First-principles data

- Mg substituting for In near the a-HfO2/a-In2O3 interface, 3.0 angstroms inside the In2O3 (amorphous) from interface 1: DFT (r2SCAN) (remark: one site in one model; the glass itself may hold the carrier; includes a wider rearrangement of the stack; the same calculation in HSE06 missed its lab check) transition level above valence band of amorphous In2O3 (+1/-1) 0.64 eV